Cs2Tl3I5 (C2/m, No. 12) was studied in r²SCAN, where its E_f equals -1.3 eV per atom. Pt4NiAlCo4 (Cmmm, No. 65) was studied in PET-OMat-S (machine-learned potential), where its E_f equals -0.3 eV per atom. Within GGA-PBEsol, Ca12Sn3SiO4 (P4/mmm, No. 123) is found to have an E_f of -1.7 eV per atom. Within GGA-PBEsol, Li2CaZrAs4 (P4mm) is found to have an E_f of -0.8 eV per atom. Within MACE-MPA-0 (machine-learned potential), KBr2 (C2/m, No. 12) is found to have an E_f of -1.4 eV per atom. Rh3Pt12Cu (P4/mmm, No. 123) was studied in r²SCAN, where its E_f equals 0.0 eV per atom. Within HSE06+D3(BJ), Hf2TiTe6 (R-3) (remark: doubtful: it includes the strain energy of another functional's geometry) is found to have an E_f of -0.9 eV per atom. Within LDA, clinopyroxene NaScGe2O6 (remark: doubtful: it includes the strain energy of another functional's geometry) is found to have an E_f of -2.5 eV per atom.